Simulation summary

## Y3Ga4 (space group Cmcm)
PBE results
total magnetic moment per atom: 0.0 μB per atom

## Tl2W3Mo3Te6 (space group P-6)
r2SCAN results
total magnetic moment per atom: 0.0 μB per atom